Relaxed structures from a DFT study of a W vacancy near the interface of amorphous Al2O3 on monolayer WSe2

They can include metastable forms and reference structures, such as a clean host or a free molecule. Learned potentials proposed many of the starting structures, and made any amorphous part.

A periodic cell (Al128H16O200Se64W31, charge +1, net moment 3 μB), relaxed in HSE06+D3(BJ):
439
Lattice="13.1978 11.4296 0 -13.1978 11.4296 0 0 0 19.3007" pbc="T T T"
Se 0.635 0.866 1.648
Se 2.269 3.689 1.605
Se -5.97 6.576 1.602
Se 7.236 6.571 1.61
Se -7.632 9.45 1.583
Se -4.339 9.457 1.611
Se -1.093 9.495 1.605
Se 8.908 9.475 1.596
Se -9.276 12.301 1.614
Se -5.974 12.315 1.617
Se 0.575 12.337 1.639
Se 3.912 12.277 1.646
Se 7.268 12.348 1.593
Se 10.539 12.33 1.643
Se -7.626 15.13 1.62
Se 2.265 15.152 1.627
Se 5.57 15.152 1.622
Se 0.608 18.017 1.631
Se 3.92 17.995 1.589
Se -1.024 20.892 1.618
Se 2.265 20.877 1.592
Se -4.323 3.757 1.655
Se -1.032 3.773 1.68
Se -2.675 6.615 1.656
Se 0.644 6.617 1.666
Se 3.922 6.607 1.732
Se 2.206 9.491 1.674
Se 5.577 9.462 1.658
Se -2.697 12.335 1.654
Se -4.335 15.176 1.662
Se -1.05 15.208 1.689
Se -2.676 18.044 1.661
W -9.28 8.48 3.228
W -5.997 8.487 3.243
W 7.276 8.488 3.239
W -2.675 2.799 3.307
W 0.63 2.785 3.301
W 2.296 5.537 3.285
W 5.617 5.582 3.283
W -4.331 5.66 3.295
W -1.029 5.663 3.314
W -2.698 8.518 3.29
W 0.52 8.57 3.279
W -10.912 11.338 3.27
W -7.625 11.347 3.26
W -4.351 11.353 3.283
W -1.049 11.369 3.301
W 2.182 11.4 3.285
W 5.664 11.383 3.262
W 8.873 11.373 3.274
W 12.181 11.352 3.289
W -9.288 14.198 3.286
W -5.981 14.2 3.299
W -2.696 14.232 3.318
W 0.617 14.232 3.308
W 3.919 14.208 3.283
W 7.222 14.222 3.29
W -4.33 17.083 3.305
W -1.035 17.099 3.319
W 2.277 17.06 3.266
W 5.573 17.064 3.262
W 0.627 19.934 3.264
W -2.665 19.951 3.287
Se 3.927 6.588 4.84
Se 2.256 9.434 4.826
Se 5.512 9.421 4.761
Se 0.642 0.865 4.925
Se -5.997 6.606 4.925
Se 0.659 6.618 4.911
Se 7.212 6.614 4.935
Se -7.651 9.431 4.889
Se -4.379 9.436 4.912
Se 8.865 9.459 4.916
Se -9.267 12.284 4.929
Se -5.996 12.291 4.941
Se -2.712 12.312 4.948
Se 3.93 12.269 4.908
Se 10.526 12.308 4.937
Se 5.565 15.171 4.936
Se 0.646 18.034 4.924
Se 3.925 18.02 4.903
Se -1.008 20.886 4.937
Se 2.298 20.853 4.901
Se -1.021 3.749 4.965
Se 2.278 3.689 4.982
Se -4.334 3.752 4.954
Se -2.686 6.62 4.954
Se -1.087 9.484 4.969
Se 0.584 12.342 4.96
Se 7.251 12.328 4.954
Se -7.635 15.134 4.959
Se -4.347 15.172 4.967
Se -1.034 15.189 4.971
Se 2.284 15.174 4.95
Se -2.683 18.059 4.958
H 1.414 18.983 7.046
H 1.737 11.064 7.108
H 1.439 8.199 7.208
H -11.503 11.237 7.179
H -3.649 6.257 7.474
H -3.649 17.679 7.47
H 7.435 8.496 7.749
O -0.853 12.026 7.699
O 12.335 12.029 7.694
H -5.758 8.49 7.778
O -6.233 9.334 7.809
O 6.958 9.338 7.791
O -3.481 10.273 7.776
O 9.71 10.272 7.777
O 1.482 10.489 7.833
O -11.72 10.558 7.824
O 1.404 2.206 7.914
O 1.402 13.647 7.917
O -3.742 16.857 7.949
O -3.738 5.434 7.952
O 1.342 7.646 7.991
O 1.333 19.049 8.005
O -6.327 6.111 8.148
O 6.868 6.106 8.142
O 4.229 7.495 8.109
Al -2.567 11.831 8.075
Al 10.627 11.827 8.076
O 4.223 18.92 8.113
O -4.093 12.563 8.232
O 9.102 12.565 8.228
O -1.169 6.034 8.339
O -6.581 11.86 8.313
O 6.612 11.86 8.306
O -6.126 14.806 8.322
O 7.076 14.809 8.322
O -1.176 17.457 8.339
O -1.514 3.265 8.352
O -1.047 8.985 8.353
Al -5.163 10.874 8.385
Al 8.032 10.876 8.383
O -8.909 13.354 8.395
O 4.29 13.356 8.393
O -1.522 14.686 8.356
O -1.056 20.407 8.355
Al -0.224 2.178 8.463
O 4.394 4.718 8.521
Al -7.886 8.923 8.499
Al 5.317 8.923 8.498
Al -0.223 13.611 8.469
O 4.397 16.147 8.526
O -8.975 10.293 8.604
O 4.224 10.292 8.612
Al -0.194 10.58 8.624
Al -0.194 22.001 8.604
Al -0.316 7.403 8.732
Al -7.82 14.714 8.709
Al 5.382 14.715 8.707
Al -0.326 18.827 8.739
Al -2.265 4.759 8.84
Al -5.253 4.951 8.825
Al -2.272 16.182 8.841
Al -5.256 16.377 8.823
Al 5.366 6.292 8.894
Al 5.366 17.722 8.897
Al 2.741 7.327 9.039
Al -8.144 11.832 8.984
Al 5.053 11.834 8.985
Al -2.619 9.445 9.064
Al 10.575 9.444 9.065
Al -10.582 13.435 9.075
Al 2.617 13.437 9.072
Al -4.936 13.762 9.117
Al 8.268 13.766 9.117
Al 2.737 18.749 9.051
Al -10.75 10.276 9.367
Al 2.457 10.271 9.389
O -3.878 3.701 9.544
O -3.884 15.128 9.545
O -1.836 11.027 9.657
O 11.357 11.027 9.654
O 2.291 5.843 9.834
O -7.279 7.998 9.828
O 5.927 7.995 9.825
O -3.417 8.199 9.894
O 2.313 17.266 9.864
O -3.425 19.629 9.893
O 0.733 10.087 10.048
O -10.488 11.903 10.014
O 2.711 11.905 10.011
O 0.728 21.506 10.033
O -4.818 10.463 10.112
O 8.37 10.464 10.11
O -0.046 1.723 10.227
Al 3.588 4.609 10.173
O 2.896 8.662 10.217
O -0.044 13.151 10.23
Al 3.604 16.028 10.186
O 2.888 20.097 10.209
O 2.466 3.184 10.414
O 2.473 14.607 10.42
O 0.112 7.41 10.481
O -7.917 14.788 10.523
O 5.283 14.79 10.525
O 0.123 18.837 10.481
O 4.899 5.893 10.64
O -5.464 13.145 10.643
O 7.733 13.146 10.64
O 4.913 17.321 10.645
O -5.602 5.002 10.664
O -2.55 5.495 10.659
O -8.1 12.036 10.726
O 5.097 12.039 10.726
O -5.608 16.431 10.662
O -2.555 16.923 10.658
Al 1.007 5.959 11.117
Al -4.653 8.945 11.132
Al 8.539 8.945 11.129
Al 1.012 17.386 11.126
Al -3.964 4.431 11.244
Al -1.244 12.144 11.161
Al 11.953 12.141 11.154
Al -3.97 15.859 11.244
O 0.06 4.438 11.264
Al -2.496 7.24 11.294
O 0.061 15.866 11.265
Al -2.503 18.668 11.294
Al -0.016 9.194 11.39
Al -4.638 11.694 11.45
Al 8.559 11.694 11.447
Al -0.015 20.622 11.382
Al 0.904 2.776 11.499
Al -7.444 7.646 11.503
Al 5.752 7.65 11.501
Al -7.055 13.216 11.537
Al 6.144 13.217 11.538
Al 0.909 14.205 11.502
Al -7.192 16.154 11.576
Al 6.016 16.156 11.579
O -1.735 8.841 11.719
Al -9.678 12.019 11.658
Al 3.519 12.023 11.659
O -2.96 12.343 11.659
O 10.237 12.345 11.655
O -1.735 20.268 11.712
O -4.111 7.435 11.982
Al 2.994 8.652 12.006
O -6.287 8.905 12.018
O 6.906 8.91 12.017
O -4.117 18.866 11.982
Al 2.996 20.087 11.999
O -2.762 3.461 12.163
Al -1.472 4.703 12.177
O -0.566 10.818 12.248
O -2.764 14.891 12.164
Al -1.473 16.131 12.175
O -0.567 22.246 12.242
O -9.594 10.343 12.396
O 3.599 10.344 12.395
O 2.036 6.177 12.466
O 1.313 8.843 12.549
O -4.118 10.074 12.492
O 9.079 10.075 12.486
O -6.137 11.838 12.549
O 7.061 11.841 12.548
O -11.33 12.422 12.531
O 1.867 12.427 12.531
O 2.024 17.614 12.486
O 1.315 20.278 12.543
O -0.644 1.827 12.637
O -6.76 6.338 12.63
O 6.435 6.338 12.624
O -8.815 7.776 12.624
O 4.385 7.777 12.628
O -0.645 13.259 12.641
O -6.603 14.688 12.629
O 6.597 14.69 12.63
O -1.525 6.453 12.661
O -1.53 17.881 12.658
O -8.893 13.295 12.788
O 4.305 13.297 12.789
O 4.523 4.743 13.012
O 4.521 16.175 13.014
O 1.797 3.437 13.053
O -4.465 5.086 13.114
Al -2.36 9.991 13.074
Al 10.838 9.989 13.068
O 1.799 14.869 13.056
O -4.468 16.515 13.112
Al -5.103 6.727 13.154
Al -2.608 13.338 13.222
Al 10.592 13.337 13.219
Al -5.107 18.154 13.152
Al 0.32 0.492 13.464
Al 0.32 11.925 13.468
Al -5.821 9.64 13.598
Al 7.374 9.639 13.597
Al 2.645 5.087 13.699
Al 2.645 16.519 13.705
O -0.972 4.265 13.827
Al 5.004 6.442 13.79
O -4.468 13.614 13.777
O 8.731 13.615 13.776
O -0.973 15.696 13.827
Al 5.003 17.874 13.792
Al -10.457 13.376 13.873
Al 2.742 13.379 13.875
Al -8.002 14.619 13.898
Al 5.197 14.621 13.899
Al -5.265 15.169 13.854
Al 7.937 15.171 13.858
O -2.385 11.5 14.046
O 10.813 11.499 14.041
Al -9.243 10.373 14.122
Al 3.953 10.375 14.121
Al -5.691 12.415 14.13
Al 7.508 12.416 14.129
Al -1.382 7.06 14.286
O -5.299 8.019 14.341
O 7.895 8.018 14.338
Al 1.188 8.966 14.284
Al -1.382 18.489 14.283
Al 1.19 20.394 14.279
Al 0.494 3.539 14.362
O -2.21 8.68 14.374
Al 0.494 14.971 14.364
O -2.21 20.109 14.369
O -7.612 9.956 14.604
O 5.584 9.959 14.602
O 0.504 10.543 14.695
O 0.505 21.97 14.692
O 0.942 1.849 14.839
O 3.577 6.174 14.817
O -10.309 9.095 14.826
O 2.889 9.097 14.825
O -5.266 10.862 14.783
O 7.932 10.862 14.78
O -9.864 11.881 14.847
O 3.332 11.883 14.847
O 0.942 13.281 14.841
O -6.636 15.719 14.836
O 6.562 15.72 14.838
O 3.579 17.605 14.823
O 3.666 3.189 14.934
O 0.222 7.64 14.933
O -7.055 13.225 14.912
O 6.143 13.225 14.911
O 3.668 14.62 14.937
O 0.222 19.069 14.93
O -2.204 2.307 14.977
O 1.42 4.896 15.019
O -2.204 13.738 14.98
O 1.421 16.324 15.024
Al -1.97 4.05 15.318
Al -1.971 15.482 15.319
O -7.336 6.933 15.433
O 5.861 6.931 15.429
O -2.077 5.937 15.474
O -2.076 17.368 15.473
Al -2.551 12.067 15.725
Al 10.647 12.065 15.72
O -3.751 4.171 15.935
O -3.75 15.602 15.937
Al -5.617 7.631 16.077
Al 7.579 7.63 16.074
Al -2.617 8.936 16.113
Al -2.617 20.365 16.108
O -0.368 3.598 16.239
O -0.369 15.03 16.239
Al 4.417 6.424 16.323
Al 4.419 17.855 16.328
Al -7.415 10.15 16.376
Al 5.782 10.151 16.375
O -4.217 12.622 16.415
O 8.981 12.621 16.412
O -3.771 7.697 16.516
O -3.26 10.465 16.53
O 9.937 10.464 16.525
Al 0.211 10.566 16.517
Al -4.948 10.906 16.53
Al 8.25 10.905 16.527
O -0.944 11.934 16.533
O 12.253 11.93 16.527
Al -6.553 16.125 16.53
Al 6.645 16.125 16.532
O -3.772 19.127 16.512
Al 0.211 21.993 16.513
Al 0.271 1.833 16.625
Al -10.149 8.961 16.638
Al 3.049 8.961 16.638
Al -9.974 11.954 16.614
Al 3.223 11.955 16.614
Al 0.273 13.267 16.628
Al 3.645 3.488 16.691
Al 0.915 4.818 16.695
Al -3.522 5.925 16.666
Al -7.101 13.193 16.682
Al 6.097 13.193 16.681
Al 3.645 14.918 16.694
Al 0.916 16.247 16.698
Al -3.523 17.356 16.665
Al 0.203 19.232 16.748
Al 0.203 7.803 16.751
O -6.008 9.213 16.807
O 7.189 9.213 16.803
O -5.41 5.972 16.862
O -1.027 9.066 16.879
O -9.115 10.391 16.938
O 4.082 10.392 16.936
O -5.411 17.403 16.86
O -1.027 20.494 16.873
O 4.876 4.792 16.971
O 1.362 9.167 16.98
Al -4.21 14.246 17.01
Al 8.988 14.244 17.008
O 4.876 16.222 16.975
O 1.362 20.596 16.982
O -6.588 11.58 17.069
O 6.611 11.58 17.067
O -11.678 11.935 17.057
O 1.52 11.937 17.06
O -8.853 13.302 17.139
O 4.346 13.301 17.14
O -6.027 14.53 17.235
O 7.172 14.529 17.236
O 3.768 7.606 17.329
O 3.77 19.038 17.334
O 2.078 3.683 17.361
O 2.076 15.107 17.36
O 0.392 6.268 17.452
O 0.396 17.699 17.452
O -2.971 2.864 18.241
O -2.694 5.488 18.159
H -1.781 5.788 18.19
O -2.971 14.296 18.244
O -2.7 16.919 18.16
H -1.79 17.227 18.202
H -1.395 2.361 18.346
H -1.398 13.798 18.346
O -0.405 2.159 18.384
H -2.786 3.822 18.397
O -0.405 13.604 18.386
H -2.788 15.254 18.4
H 0.004 2.867 18.892
H -0.003 14.325 18.881

A periodic cell (Al128H16O200Se64W31), relaxed in HSE06+D3(BJ):
439
Lattice="13.1978 11.4296 0 -13.1978 11.4296 0 0 0 19.3007" pbc="T T T"
Se 5.942 9.671 1.382
Se 4.134 6.566 1.54
Se 7.4 6.679 1.507
Se 9.173 9.605 1.513
Se 7.465 12.478 1.541
Se 0.83 0.956 1.618
Se 2.455 3.792 1.584
Se -4.118 3.876 1.631
Se -5.766 6.675 1.583
Se -10.741 9.535 1.567
Se -7.436 9.536 1.556
Se -4.127 9.549 1.597
Se -0.851 9.585 1.645
Se -9.091 12.374 1.577
Se -5.772 12.39 1.589
Se -2.492 12.42 1.645
Se 4.09 12.373 1.62
Se 10.75 12.446 1.604
Se -7.425 15.144 1.552
Se 2.451 15.249 1.605
Se -4.151 15.267 1.619
Se 5.759 15.257 1.59
Se -2.486 18.144 1.61
Se 0.798 18.111 1.609
Se 4.111 18.089 1.566
Se -0.817 20.99 1.586
Se -0.829 3.891 1.661
Se -2.46 6.721 1.651
Se 0.86 6.741 1.695
Se 0.791 12.417 1.656
Se -0.863 15.3 1.666
Se 2.562 9.511 1.816
W 5.717 5.644 3.132
W 7.446 8.681 3.06
W -9.087 8.572 3.204
W -5.798 8.585 3.222
W -10.722 11.426 3.244
W -7.437 11.435 3.228
W 5.852 11.492 3.197
W 9.079 11.482 3.207
W -9.092 14.27 3.239
W -4.164 17.191 3.227
W 2.469 17.156 3.244
W 5.767 17.163 3.237
W -2.473 20.047 3.241
W 0.818 20.029 3.241
W -2.477 2.903 3.28
W 0.817 2.864 3.273
W 2.501 5.637 3.29
W -4.127 5.763 3.28
W -0.829 5.765 3.318
W -2.5 8.615 3.29
W 0.775 8.68 3.331
W -4.153 11.446 3.265
W 12.372 11.449 3.258
W -0.853 11.478 3.313
W 2.406 11.482 3.31
W -5.788 14.288 3.258
W -2.519 14.333 3.291
W 0.804 14.336 3.293
W 4.111 14.31 3.256
W 7.424 14.34 3.251
W -0.861 17.199 3.287
Se 5.641 9.532 4.606
Se 4.086 6.69 4.773
Se 7.306 6.774 4.754
Se 9.013 9.557 4.822
Se 0.829 0.948 4.903
Se -4.137 3.848 4.929
Se -0.823 3.833 4.946
Se 2.47 3.75 4.939
Se -5.804 6.704 4.902
Se 0.865 6.71 4.916
Se -10.708 9.515 4.878
Se -7.459 9.527 4.861
Se -4.19 9.536 4.898
Se -9.075 12.373 4.897
Se -5.81 12.387 4.909
Se -2.534 12.423 4.939
Se 4.15 12.38 4.889
Se 7.446 12.43 4.884
Se 10.704 12.402 4.9
Se -7.453 15.254 4.888
Se -4.181 15.303 4.919
Se -0.86 15.294 4.944
Se 2.476 15.271 4.93
Se 5.762 15.27 4.906
Se 0.826 18.128 4.892
Se 4.12 18.115 4.879
Se -2.538 18.156 4.911
Se -0.83 20.979 4.905
Se -2.493 6.718 4.955
Se -0.896 9.587 4.973
Se 2.368 9.633 5.023
Se 0.786 12.461 4.962
H 1.73 10.38 6.934
H 1.377 18.864 7.047
H 1.374 7.363 7.056
H -11.495 11.131 7.118
H -3.666 6.249 7.465
H -3.668 17.667 7.452
H 7.415 8.52 7.685
O -0.853 12.016 7.717
O 12.336 12.018 7.692
H -5.766 8.484 7.78
O -6.24 9.328 7.819
O 6.934 9.355 7.774
O -3.486 10.275 7.793
O 9.698 10.274 7.771
O -11.727 10.524 7.825
O 1.39 2.233 7.927
O -3.759 5.429 7.948
O 1.476 10.469 7.875
O 1.377 13.742 7.942
O -3.758 16.855 7.948
O 1.308 7.55 8.005
O 1.311 19.017 8.001
O -6.348 6.109 8.149
O 6.846 6.092 8.13
O 4.202 7.483 8.126
Al -2.567 11.834 8.098
Al 10.622 11.829 8.073
O 4.205 18.915 8.121
O -4.102 12.56 8.239
O 9.095 12.565 8.221
O -6.59 11.856 8.314
O 6.607 11.884 8.324
O -6.143 14.798 8.325
O 7.056 14.809 8.319
O -1.187 17.437 8.348
O -1.546 3.24 8.352
O -1.193 6.012 8.355
O -1.066 8.966 8.386
Al -5.168 10.873 8.387
Al 8.016 10.88 8.372
O -8.923 13.346 8.401
O 4.272 13.351 8.394
O -1.565 14.659 8.361
O -1.075 20.395 8.356
Al -0.237 2.173 8.463
O 4.373 4.707 8.532
Al -7.895 8.914 8.503
Al 5.302 8.912 8.494
Al -0.24 13.611 8.476
O 4.379 16.142 8.531
O -8.983 10.286 8.611
O 4.222 10.282 8.628
Al -0.186 10.554 8.612
Al -0.204 21.986 8.595
Al -7.836 14.707 8.71
Al 5.362 14.707 8.704
Al -0.346 18.814 8.742
Al -2.295 4.738 8.839
Al -5.273 4.947 8.821
Al -0.343 7.381 8.755
Al -2.294 16.168 8.838
Al -5.274 16.373 8.818
Al 5.347 6.281 8.887
Al 5.346 17.714 8.899
Al -8.152 11.826 8.987
Al 5.037 11.831 8.987
Al 2.715 7.305 9.058
Al -2.632 9.446 9.086
Al 10.556 9.442 9.059
Al -10.597 13.43 9.08
Al 2.594 13.433 9.066
Al -4.951 13.755 9.118
Al 8.243 13.755 9.107
Al 2.716 18.739 9.051
Al -10.761 10.267 9.367
Al 2.44 10.263 9.386
O -3.9 3.694 9.54
O -3.905 15.127 9.546
O -1.857 11.027 9.674
O 11.342 11.022 9.65
O -7.294 7.99 9.834
O 5.926 7.991 9.819
O 2.303 5.826 9.89
O -3.447 8.197 9.899
O 2.298 17.259 9.876
O -3.438 19.628 9.894
O -10.506 11.894 10.014
O 2.696 11.902 10.01
O 0.712 21.501 10.03
O 0.709 10.118 10.08
O -4.843 10.462 10.12
O 8.352 10.46 10.103
O -0.062 1.721 10.231
Al 3.592 4.588 10.198
O 2.858 8.653 10.219
O -0.064 13.155 10.245
Al 3.587 16.018 10.191
O 2.867 20.088 10.209
O 2.459 3.166 10.433
O 2.468 14.594 10.437
O 0.11 7.407 10.494
O -7.935 14.788 10.53
O 5.274 14.783 10.524
O 0.103 18.832 10.485
O 4.904 5.892 10.643
O -5.482 13.144 10.647
O 7.726 13.148 10.643
O 4.897 17.313 10.648
O -5.62 4.998 10.664
O -2.575 5.487 10.665
O -8.117 12.035 10.729
O 5.08 12.04 10.73
O -5.622 16.431 10.662
O -2.573 16.918 10.661
Al 0.996 5.954 11.14
Al -4.679 8.941 11.133
Al 8.514 8.94 11.122
Al 0.993 17.381 11.132
Al -3.986 4.42 11.243
Al -1.262 12.134 11.164
Al 11.938 12.135 11.152
Al -3.987 15.855 11.246
O 0.043 4.434 11.271
Al -2.526 7.233 11.298
O 0.044 15.861 11.271
Al -2.522 18.664 11.294
Al -0.037 9.196 11.395
Al 8.543 11.688 11.443
Al -0.033 20.619 11.381
Al 0.888 2.772 11.502
Al -7.465 7.638 11.507
Al 5.73 7.634 11.492
Al -4.657 11.691 11.454
Al -7.071 13.212 11.544
Al 6.134 13.215 11.532
Al 0.898 14.2 11.5
Al 6 16.149 11.579
Al -7.197 16.152 11.58
O -1.757 8.832 11.715
Al -9.697 12.017 11.658
Al 3.498 12.024 11.656
O -2.981 12.338 11.666
O 10.222 12.335 11.655
O -1.751 20.262 11.719
O -4.139 7.43 11.987
Al 2.97 8.654 12.008
O -6.312 8.901 12.023
O 6.883 8.899 12.017
O -4.138 18.861 11.978
Al 2.976 20.082 11.999
O -2.781 3.453 12.163
Al -1.493 4.698 12.178
O -2.785 14.886 12.167
Al -1.493 16.124 12.178
O -0.581 22.242 12.239
O -0.607 10.807 12.273
O -9.613 10.338 12.397
O 3.58 10.343 12.398
O 1.993 6.184 12.508
O -4.14 10.066 12.496
O 9.058 10.067 12.481
O 7.044 11.837 12.544
O -11.349 12.418 12.535
O 1.84 12.421 12.535
O 1.997 17.61 12.497
O 1.296 20.274 12.544
O -0.664 1.822 12.642
O -6.782 6.331 12.634
O 6.415 6.332 12.632
O -8.838 7.768 12.626
O 4.361 7.77 12.62
O 1.291 8.847 12.557
O -6.154 11.837 12.554
O -6.62 14.687 12.633
O 6.576 14.685 12.632
O -1.553 6.447 12.666
O -0.675 13.248 12.656
O -1.553 17.875 12.662
O -8.912 13.291 12.792
O 4.277 13.294 12.794
O 4.497 4.739 13.011
O 4.497 16.168 13.014
O 1.776 3.433 13.061
O -4.487 5.078 13.116
Al -2.375 9.99 13.074
Al 10.814 9.981 13.069
O 1.774 14.863 13.063
O -4.489 16.513 13.115
Al -5.125 6.717 13.158
Al -2.626 13.33 13.227
Al 10.573 13.33 13.217
Al -5.127 18.152 13.151
Al 0.3 0.487 13.466
Al 0.296 11.919 13.478
Al -5.837 9.632 13.599
Al 7.348 9.632 13.596
Al 2.62 5.08 13.714
Al 2.619 16.51 13.711
O -0.994 4.26 13.83
Al 4.978 6.439 13.789
O -4.488 13.612 13.781
O 8.71 13.609 13.773
O -0.996 15.69 13.832
Al 4.979 17.864 13.793
Al -10.477 13.372 13.877
Al 2.718 13.372 13.879
Al -8.022 14.617 13.9
Al 5.172 14.613 13.897
Al -5.279 15.169 13.867
Al 7.916 15.165 13.865
O 10.795 11.49 14.041
Al -9.266 10.368 14.124
Al 3.931 10.372 14.125
O -2.421 11.494 14.055
Al -5.707 12.409 14.137
Al 7.488 12.409 14.127
Al -1.405 7.054 14.29
O -5.322 8.01 14.344
O 7.875 8.013 14.338
Al 1.167 8.959 14.291
Al -1.406 18.481 14.286
Al 1.167 20.386 14.279
Al 0.471 3.532 14.369
O -2.23 8.676 14.376
Al 0.469 14.962 14.369
O -2.235 20.101 14.371
O -7.638 9.949 14.608
O 5.561 9.953 14.606
O 0.483 10.536 14.704
O 0.482 21.963 14.693
O 0.922 1.843 14.844
O 3.558 6.166 14.823
O -10.332 9.09 14.828
O 2.867 9.093 14.83
O -5.291 10.852 14.787
O 7.914 10.854 14.774
O 0.92 13.275 14.849
O -6.661 15.715 14.839
O 6.537 15.716 14.838
O 3.555 17.597 14.825
O 3.646 3.185 14.936
O 0.199 7.633 14.94
O -9.886 11.875 14.85
O 3.309 11.878 14.852
O -7.075 13.219 14.915
O 6.123 13.22 14.908
O 3.645 14.617 14.939
O 0.198 19.063 14.931
O -2.229 2.301 14.976
O 1.398 4.883 15.034
O -2.231 13.732 14.988
O 1.396 16.316 15.03
Al -1.996 4.043 15.319
Al -1.995 15.475 15.323
O -7.362 6.928 15.434
O 5.838 6.928 15.43
O -2.101 5.93 15.478
O -2.101 17.361 15.478
Al -2.576 12.061 15.731
Al 10.625 12.059 15.72
O -3.783 4.166 15.923
O -3.787 15.598 15.92
Al -5.643 7.624 16.078
Al 7.554 7.624 16.074
Al -2.64 8.931 16.116
Al -2.642 20.359 16.11
O -0.398 3.59 16.242
O -0.396 15.022 16.246
Al 4.396 6.419 16.328
Al 4.395 17.849 16.329
Al -7.44 10.143 16.378
Al 5.757 10.142 16.383
O -4.25 12.612 16.407
O 8.955 12.613 16.403
O -3.796 7.691 16.515
O -3.286 10.458 16.54
O 9.914 10.458 16.525
Al 0.189 10.559 16.524
Al -4.974 10.896 16.534
Al 8.225 10.896 16.524
O -0.967 11.926 16.533
O 12.233 11.927 16.526
Al -6.58 16.118 16.534
Al 6.62 16.118 16.534
O -3.796 19.12 16.513
Al 0.188 21.988 16.515
Al 0.256 1.83 16.637
Al -10.174 8.955 16.64
Al 3.025 8.958 16.644
Al -9.997 11.947 16.618
Al 3.201 11.949 16.62
Al 0.252 13.26 16.639
Al 3.618 3.479 16.695
Al 0.886 4.803 16.707
Al -3.55 5.919 16.665
Al -7.124 13.185 16.684
Al 6.074 13.186 16.678
Al 3.621 14.911 16.696
Al 0.889 16.236 16.705
Al -3.553 17.349 16.663
Al 0.18 7.794 16.759
O -6.033 9.205 16.81
O 7.17 9.208 16.797
Al 0.179 19.225 16.751
O -5.436 5.966 16.86
O -1.051 9.057 16.884
O -9.14 10.384 16.941
O 4.058 10.387 16.939
O -5.438 17.397 16.858
O -1.051 20.487 16.874
O 4.849 4.783 16.972
O 1.337 9.159 16.985
Al -4.236 14.238 16.995
Al 8.963 14.236 16.997
O 4.851 16.216 16.976
O 1.337 20.589 16.983
O -6.614 11.572 17.071
O 6.588 11.575 17.058
O -11.7 11.923 17.06
O 1.497 11.927 17.064
O -8.876 13.294 17.139
O 4.324 13.296 17.139
O -6.049 14.523 17.234
O 7.149 14.522 17.231
O 3.747 7.603 17.328
O 3.745 19.032 17.334
O 2.042 3.647 17.355
O 2.049 15.091 17.36
O 0.371 6.258 17.459
O 0.372 17.692 17.453
O -2.983 2.854 18.214
O -2.739 5.477 18.164
H -1.833 5.79 18.22
O -2.98 14.279 18.209
O -2.737 16.899 18.156
H -1.832 17.216 18.212
H -1.424 2.344 18.339
H -1.422 13.769 18.344
O -0.433 2.145 18.389
H -2.805 3.812 18.381
O -0.43 13.575 18.393
H -2.8 15.236 18.376
H -0.038 2.851 18.913
H -0.038 14.284 18.914
